Calculated properties

Compound & Space group & Theory & Formation energy per atom [eV atom⁻¹] \\
\hline
Au$_{8}$NiMnSc$_{2}$ & I4/mmm & PET-OMat-S (machine-learned potential) & -0.40 \\